We ran r2SCAN+SOC on Sr3Al2SnGe (#44) and found that its mean density of states in a window of roughly ±0.2 eV centred on EF is 0.271 states/eV per atom. When LiMgPtSb (F-43m) is calculated with r2SCAN meta-GGA, the mean density of states in a window of roughly ±0.2 eV centred on EF is 0.086 states/eV per atom.